ordered Ga0.5Al0.5N in Pmn21, orthorhombic, carbon substituting for nitrogen (next to 3 Al and 1 Ga), 1 out of 16
functional: PBEsol
a-axis length: 3.168 Å
b: 5.465 Å
unit-cell parameter c: 5.093 Å
average distance from the dopant site to its 4 nearest neighbors: 1.969 Å
atomic volume change ΔΩ/Ω0: 1.029 %

PdTiMoSe6 in Cm
functional: PBE+D3(BJ)
a-axis length: 12.11 Å
b: 3.255 Å
unit-cell parameter c: 10.14 Å
density ρ: 6.642 g/cm^3
average nearest-neighbour interatomic distance: 2.511 Å
angle β between the conventional lattice vectors a and c: 115.1 deg